Calculated properties

## gaseous Ni(iPr-amd), name: (N,N'-diisopropylacetamidinato)nickel
ωB97M-V without VV10//ωB97X-D3(BJ) results
dipole moment: 0.08 D

## isolated neutral He–Nb diatomic system, lowest-energy state found, μ > 0 for Nb(δ+) polarity
scalar-relativistic r2SCAN results
dipole moment (2.2 Å apart): -0.69 D

## gaseous SiI2, name: diiodosilylene
ωB97M-V without VV10//ωB97X-D3(BJ) results
dipole moment: 0.81 D

## gaseous W(vinyl)F5
PBE0-D3(BJ) results
dipole moment: 2.83 D
HOMO energy: -8.98 eV
calculated HOMO-LUMO gap: 4.82 eV
zero-point energy: 141.5 kJ/mol
standard entropy at 298 K: 419 J/(mol K)
harmonic wavenumber of the strongest infrared band: 697 cm-1

## an isolated pair of neutral V and Ge atoms, lowest electronic state found, positive if the Ge end is positive
scalar-relativistic r2SCAN results
dipole moment (0.25 Å apart): -0.61 D
dipole moment (0.3 Å apart): -0.79 D
dipole moment (0.35 Å apart): -1.82 D
dipole moment (0.4 Å apart): -2.72 D
dipole moment (0.45 Å apart): -3.97 D
dipole moment (0.5 Å apart): -3.09 D

## gaseous GeH3(SiMe3), name: (trimethylsilyl)germane
ωB97M-V without VV10//ωB97X-D3(BJ) results
dipole moment: 1.53 D

## gaseous AsEt
PBE0-D3(BJ) results
dipole moment: 1.25 D
HOMO energy: -6.29 eV
calculated HOMO-LUMO gap: 3.92 eV
zero-point energy: 169.7 kJ/mol
standard entropy at 298 K: 298 J/(mol K)
harmonic wavenumber of the strongest infrared band: 3042 cm-1

## gaseous Hf(cyclo[NSiH2NHSiH2])(N(CH3)2)3
ωB97X-D3(BJ) results
dipole moment: 0.73 D

## gaseous Ru(CH3O)Cp(CO)2
ωB97X-D3(BJ) results
dipole moment: 3.66 D

## gaseous TaBr5
PBE0-D3(BJ) results
dipole moment: 0.00 D
HOMO energy: -8.23 eV
calculated HOMO-LUMO gap: 4.51 eV
zero-point energy: 11.2 kJ/mol
standard entropy at 298 K: 447 J/(mol K)

## gaseous PbBr, name: lead monobromide
ωB97M-V without VV10//ωB97X-D3(BJ) results
dipole moment: 3.48 D

## gaseous [Ga(OSiMe3)3]2
PBE0-D3(BJ) results
dipole moment: 0.01 D
HOMO energy: -7.69 eV
calculated HOMO-LUMO gap: 7.15 eV
zero-point energy: 1823.5 kJ/mol
standard entropy at 298 K: 1282 J/(mol K)
harmonic wavenumber of the strongest infrared band: 871 cm-1

## gaseous Cu4(C3F5O2)4 (C3F5O2 has SMILES O=C([O-])C(F)(F)C(F)(F)F), from the crystal with space group P-1, 2 formula units per primitive cell, an ordered model of a disordered crystal
rev-vdW-DF2 results
remark: the crystal's bond lengths may be wrong, to judge by measurements
dipole moment: 0.06 D
mean Cu-O bond length: 1.861 Å
mean bridged Cu-Cu distance: 2.667 Å
mean Cu-Cu bond length: 2.660 Å

## isolated neutral O–Cd diatomic system, lowest-energy state found, μ > 0 for Cd(δ+) polarity
scalar-relativistic r2SCAN results
dipole moment (1.1 Å apart): 0.14 D
dipole moment (1.2 Å apart): 1.25 D
dipole moment (1.3 Å apart): 2.34 D
dipole moment (1.4 Å apart): 3.32 D
dipole moment (1.5 Å apart): 4.14 D
dipole moment (1.6 Å apart): 4.79 D

## isolated neutral Cr–Sn diatomic system, lowest-energy state found, μ > 0 for Sn(δ+) polarity
scalar-relativistic r2SCAN results
dipole moment (0.7 Å apart): -2.27 D
dipole moment (0.8 Å apart): -2.43 D
dipole moment (0.9 Å apart): -3.20 D
dipole moment (1 Å apart): -4.45 D
dipole moment (1.1 Å apart): -4.26 D
dipole moment (1.2 Å apart): -1.91 D

## gaseous Si(iBu)(OMe)3
PBE0-D3(BJ) results
dipole moment: 1.15 D
HOMO energy: -7.81 eV
calculated HOMO-LUMO gap: 7.62 eV
zero-point energy: 659.4 kJ/mol
standard entropy at 298 K: 534 J/(mol K)
harmonic wavenumber of the strongest infrared band: 1146 cm-1

## gaseous AsCl2(NEt2)
PBE0-D3(BJ) results
dipole moment: 3.53 D
HOMO energy: -7.15 eV
calculated HOMO-LUMO gap: 5.91 eV
zero-point energy: 373.5 kJ/mol
standard entropy at 298 K: 448 J/(mol K)
harmonic wavenumber of the strongest infrared band: 351 cm-1

## isolated neutral Li–Rh diatomic system, lowest-energy state found, μ > 0 for Rh(δ+) polarity
scalar-relativistic r2SCAN results
dipole moment (0.35 Å apart): 1.88 D
dipole moment (0.4 Å apart): 2.11 D
dipole moment (0.45 Å apart): 2.33 D
dipole moment (0.5 Å apart): 2.53 D
dipole moment (0.6 Å apart): 2.78 D
dipole moment (0.7 Å apart): 2.80 D

## gaseous Cu(nacnac)(thf), nacnac: N,N'-dimethyl-2,4-pentanediiminato, thf: tetrahydrofuran
PBE0-D3(BJ) results
dipole moment: 3.74 D
HOMO energy: -4.62 eV
calculated HOMO-LUMO gap: 4.29 eV
zero-point energy: 819.1 kJ/mol
standard entropy at 298 K: 581 J/(mol K)
harmonic wavenumber of the strongest infrared band: 1538 cm-1

## gaseous CuC5F6HN2, the monomer of Cu3(C5HF6N2)3 (C5HF6N2 has SMILES FC(F)(F)c1cc(C(F)(F)F)[n-]n1), from the crystal with space group P-1, 2 formula units per primitive cell
rev-vdW-DF2 results
dipole moment: 5.89 D
lowest harmonic wavenumber: 9 cm-1

## gaseous SeMe(OMe)
PBE0-D3(BJ) results
dipole moment: 1.83 D
HOMO energy: -6.27 eV
calculated HOMO-LUMO gap: 5.52 eV
zero-point energy: 207.3 kJ/mol
standard entropy at 298 K: 337 J/(mol K)
harmonic wavenumber of the strongest infrared band: 1077 cm-1

## gaseous Ga(EtCp), name: (ethylcyclopentadienyl)gallium
ωB97M-V without VV10//ωB97X-D3(BJ) results
dipole moment: 0.34 D

## gaseous W(OiPr)6
PBE0-D3(BJ) results
dipole moment: 1.41 D
HOMO energy: -7.34 eV
calculated HOMO-LUMO gap: 6.05 eV
zero-point energy: 1550.6 kJ/mol
standard entropy at 298 K: 863 J/(mol K)
harmonic wavenumber of the strongest infrared band: 1021 cm-1

## gaseous Hf(C8H13O3)2(OiPr)2 (C8H13O3 has SMILES CC([O-])=CC(=O)OC(C)(C)C), from the crystal with space group C2/c, 2 formula units per primitive cell
rev-vdW-DF2 results
dipole moment: 3.87 D
lowest harmonic wavenumber: 11 cm-1
mean Hf-O bond length: 2.079 Å